Calculated properties

a Si dangling bond (backed by three C) near the interface of SiO2 on the polar faces of 4H-SiC (model 3), 0.6 Å into the 4H-SiC from interface 1, the Si face, (0001), of 4H-SiC against SiO2, total charge 0, reaction: Si• + H2 → Si-H + H by r2SCAN+rVV10 (remark: one path at one site in one model; the released atom ends up bonded, not free; the reactants have a lower arrangement; the same calculation in HSE06 missed its lab check) → EIS − E(DB⁰) − E(H₂, gas) 0.10 eV
Si•(O₂Si) dangling bond near the Si(110)/SiO₂ boundary, 1.4 Å into the amorphous SiO2 from interface 1, total charge 0, reaction: Si• + H2 → Si-H + H by r2SCAN+rVV10 (remark: one path at one site in one model; the released atom ends up bonded, not free; the same calculation in HSE06 missed its lab check) → EIS − E(DB⁰) − E(H₂, gas) -0.01 eV, ETS − E(DB⁰) − E(H₂, gas) 0.82 eV, relative energy of the final state (zero: separated neutral dangling bond and H₂ gas molecule) 0.06 eV, ΔE of reaction, isolated reactants to isolated products 0.81 eV
Si dangling bond (backed by three O) near the interface of nitrided SiO2 on Si0.75Ge0.25(110) strained to Si, 6.1 Å into the amorphous SiO2 from interface 1, total charge 0, reaction: Si• + H2 → Si-H + H by r2SCAN+rVV10 (remark: one path at one site in one model; the same calculation in HSE06 missed its lab check) → EIS − E(DB⁰) − E(H₂, gas) -0.11 eV, ETS − E(DB⁰) − E(H₂, gas) 0.35 eV, relative energy of the final state (zero: separated neutral dangling bond and H₂ gas molecule) 0.28 eV, ΔE of reaction, isolated reactants to isolated products 0.43 eV